PBEsol+D3 run on hexagonal gallium(II) sulfide, freestanding sheet, 4-layer slab (remark: doubtful) finished: harmonic average of the effective mass of holes over crystal directions = 5.201 m_0
GGA-PBE run on trigonal NbMoAs2 [P-3m1], germanium incorporated on the arsenic sublattice (site 2 of 2), on 1 of 16 sublattice sites finished: electronic DOS in a window of about ±0.4 eV centered on the Fermi energy = 0.470 states/eV per atom
revPBE+D3(BJ) run on orthorhombic silver copper sulfide (AgCuS) [Cmcm], (100)-oriented surface, 7.8 Å thick layer (remark: doubtful: it includes the strain energy of another functional's geometry) finished: surface energy per unit area = 0.77 J m-2
GGA-PBEsol run on SnGe3 [R3m], (11-20) surface, 6.3 Å film, hydrogen-capped finished: VBM depth below vacuum = 4.60 eV
PBEsol+D3(BJ) run on InGa3Te2SeS [Cm] (remark: doubtful: it includes the strain energy of another functional's geometry) finished: mixing energy relative to In4Te2SeS and Ga4Te2SeS in the Cm structure = 31.17 meV/atom
GGA-PBE run on hexagonal LaPd2Zn [P63/mmc] (remark: doubtful: it includes the strain energy of another functional's geometry) finished: enthalpy of formation = -0.72 eV/atom
HSE06@PBE run on tetragonal zirconium dioxide (ZrO2) [P42/nmc], phosphorus incorporated on the oxygen sublattice, on 1 of 16 sublattice sites finished: calculated width of the largest electronic gap close to EF = 1.764 eV, calculated energy gap between occupied and unoccupied states = 1.233 eV, net spin magnetization integrated over the cell = 1 μB, maximum spin magnetic moment on a single atom = 0.219 μB; vs observed: undoped ZrO2 (tetragonal, P42/nmc): band gap = 5.8 eV
LDA run on trigonal Si2CGe [P3m1] finished: atomic volume = 14.9 A^3/atom
LDA run on rutile-type silicon dioxide (100), 6.4 Å thick layer finished: CBM depth below vacuum = 4.31 eV; vs observed: SiO2 (phase not stated): electron affinity = 0.9 eV
r2SCAN+D3(BJ) run on SnBeS2 [Cm], sheet, 4 layers (remark: doubtful) finished: VBM depth below vacuum = 6.27 eV
RPBE+SOC run on rhodium metal (Rh), (11-20)-oriented slab, ~8 Å thick, outermost Rh replaced by Pd finished: work function = 4.56 eV
GGA-PBEsol run on boron phosphide (BP), (10-10)-oriented slab, ~8 Å thick, outermost B replaced by Al finished: average nearest-neighbor distance = 2.017 angstrom, height difference Δz between the highest and lowest atoms = 7.646 angstrom, separation between a replacement atom and the closest atom in the rest of the thin film = 2.386 angstrom
GGA-PBE run on monoclinic ordered GaSc1.5Al0.5BN4 [C2] finished: average bond length from Al to its 4 closest atoms = 1.915 angstrom, average bond length from Sc to its 4 closest atoms = 2.127 angstrom
GGA-PBE run on trigonal HfTa2C3 (10-10) [P-3m1], 5.5 Å thick layer finished: electronic DOS in a window of about ±0.2 eV centered on the Fermi energy = 0.540 states/eV per atom
r2SCAN+rVV10 run on D022 zirconium trialuminide, neutral vacancy on the aluminum sublattice (site 2 of 2), 36-atom supercell finished: electronic DOS in a window of about ±0.4 eV centered on the Fermi energy = 0.416 states/eV per atom
GGA-PBE run on orthorhombic ordered In0.5Ga0.25Al0.25As [Pmm2] finished: cell parameter a = 4.206 angstrom, b-axis length = 4.214 angstrom, c-axis lattice parameter = 11.94 angstrom